Calculated properties

Task: estimate the RPBE result for a silicon dangling bond back-bonded to three silicon atoms near the interface of Si2N2O with Si(001) (1.0 Å into the Si from interface 2, total charge 0, reaction: Si• + HF → Si-F + H) (remark: one path at one site in one model; a route with other bond changes is lower; the released atom ends up bonded, not free; not checked against measurements).
Answer: relative energy of the transition state (zero: separated neutral dangling bond and HF gas molecule) 1.80 eV

Task: estimate the harmonic transition-state theory on RPBE//rev-vdW-DF2 result for the reaction ring-C6* → chain-C6* on Ru/Si-terminated CsCl-type RuSi(110) (chain-C6: a chain of bare carbon atoms, ring-C6: a ring of bare carbon atoms).
Answer: log10(k_rev/s⁻¹) at 300 °C -3.0

Task: estimate the GGA-PBEsol result for the bcc Mo(110) / about 7 Å of melt-quenched MoO2 / bcc W(110) junction (the lowest in energy of 3 small samples, listed from the bottom up, strained by up to 0.3%, close-packed rows parallel) (remark: the same calculation in r2SCAN missed its lab check; a learned potential made the glass; the film has reacted with the leads).
Answer: rigid work of separation at the weakest rigid cut 2.39 J m⁻², relaxed work of separation at the weakest unrelaxed cut 1.01 J m⁻², rigid work of separation between the lower Mo and the MoO2 6.65 J m⁻² and unrelaxed Wad, MoO2/upper W 9.71 J m⁻²

Task: estimate the B3LYP-D4/C-PCM with no outer waters result for the [CrF3(OH)2(H2O)]²⁻ dianion in the aqueous phase (S = 3/2 state in an octahedral environment).
Answer: maximum harmonic frequency ω_max 3823 cm-1

Q: What does r²SCAN give for a stack of pseudomorphic Ge on Si0.25Ge0.75(001) (interface 1) (remark: the same calculation in HSE06 missed its lab check)?
A: The valence band offset (VBM of Ge less that of Si0.25Ge0.75) is 0.22 eV.

Q: What does rev-vdW-DF2 give for the bond scission of adsorbed CH3NC(CH3)NCH that gives CH3NC(CH3)NC* and H* on iridium (111)?
A: The length of the breaking C-H bond in the transition state is 1.32 Å, the magnitude of the imaginary vibrational wavenumber at the saddle point, slab kept rigid is 202 cm-1, the net adsorbate charge at the transition state from Bader analysis is -0.38 e and the ZPE correction to the forward barrier is -0.13 eV.

Task: estimate the GGA-PBEsol result for H at the Σ11 (113)[1-10] symmetric tilt grain boundary in fcc Al (one solute atom per 0.93 nm²) (remark: only its sign in r2SCAN was checked against measurements).
Answer: Rice-Wang ΔW_sep per solute, no solute migration to a better surface site after cleavage (< 0 embrittling) -0.40 eV

Q: What does r²SCAN give for Si-for-Ni substitution at the (111) twin interface in MnP-type NiSi (substituting on the most open Ni site, one antisite atom per 1.14 nm²) (remark: not checked against measurements)?
A: The impurity segregation energy with respect to a substitutional lattice site in bulk NiSi (negative if bound) is -1.16 eV.

Q: What does ωB97M-V//ωB97X-D3(BJ) give for the gas-phase dissociative ionization e⁻ + GeOCl → GeCl⁺ + O + 2 e⁻ (remark: not checked against measurements)?
A: The thermochemical reaction threshold ΔE(0 K) is 11.25 eV.

Task: estimate the r2SCAN+rVV10 result for the reaction HCl(g) → HCl(surface, split or whole) on HCl/m-ZrO2(-111) at a coverage of 6.8 HCl per nm², starting from the clean surface (1.33 nm^2 surface supercell) (remark: not checked against measurements; a rebuilt layer, which a real surface needn't reach).
Answer: mean differential reaction energy over the range from zero to this coverage -1.51 eV and mean energy change of the reaction on going from 5.3 nm⁻² to this coverage -0.79 eV

Q: What does ωB97M-V//ωB97X-D3(BJ) give for the gas-phase dissociative electron attachment e⁻ + WCpH → WH⁻ + Cp (remark: not checked against measurements)?
A: The thermochemical reaction threshold ΔE(0 K) is 3.14 eV.

Q: What does LDA give for perovskite SrTiO3 with 4 Ba for Sr in 8 formula units (one quasi-random cell, (110) film at +2% biaxial strain, space group Cc, pseudocubic axes a ≤ b) (remark: not checked against measurements; for one orientation of the dopants; the cell is polar, so this may be a frozen ferroelectric's response; omits the quantum motion that keeps real SrTiO3 non-polar; includes local shifts around the defects)?
A: The ionic polarization P_ion (nominal charges) is 22.3 μC/cm2.

Task: estimate the DD-PBE0 on r2SCAN geometries result for an extra Co atom in fluorosilicate glass (SiOF) with 7% F (Fermi level at mid-gap) (remark: not checked against measurements; the glass is a bond-switching model).
Answer: lowest-energy charge state 1 e

Task: estimate the HSE06 (relaxed in HSE06) result for amorphous InGaZnO4 (quenching rate = 3 K/ps) with one O atom replaced by N (O site, original bond lengths Zn–O 1.96 Å, Ga–O 2.02 Å, In–O 2.19 and 2.26 Å) (remark: a learned potential made the glass; not checked against measurements, and a related check on crystals missed; one site in one model).
Answer: reaction energy Er for occupying the vacant O site from ½N2 (charge state going from 0 to -1, electron chemical potential at the CBM, negative if downhill) -0.41 eV

Task: estimate the LC-ωPBE-D3(BJ)/SMD//B3LYP-D4 result for the Ge–Si bond-breaking reaction of the SiGe model cluster Ge(SiH3)(OH)2-SiH3 with HF and HCl in water (associative reaction path, 1 M etchant as a preformed complex, 3 added explicit waters) (remark: this method missed its lab check; ωB97M-V's barriers for Ge and SiGe are far above those from measured etch rates).
Answer: activation free energy at 25 °C (largest rise from the reactants or any earlier minimum) 161.4 kJ/mol and log₁₀(k_TST/s⁻¹) per bond (25 °C, [preassociated etchant] = 1 M) -15.5

Task: estimate the optB88-vdW//rev-vdW-DF2 result for adsorbed CH3CH2CH2CH3 on Si-terminated Mo3Si(110) (remark: the same calculation in rev-vdW-DF2 missed its lab check on binding energies).
Answer: adsorption free energy in the harmonic approximation at 200 °C and 10 Pa 0.64 eV, adsorption free energy in the harmonic approximation at 300 °C and 10 Pa 0.87 eV and adsorption free energy in the harmonic approximation at 400 °C and 10 Pa 1.10 eV